First-principles data

Crystal; Space group; System; Method; Shortest interatomic distance to Re in the bulk crystal [Å]; Löwdin charge of Re in the bulk [e]
rhodium metal; Fm-3m; Re on Rh's site at the 1/2⟨110⟩ edge dislocation, slip vector 1/2⟨110⟩ on (111), line sense along ⟨112⟩, one defect per 9.3 Å of dislocation length; DFT-PBEsol; 2.65; 0.27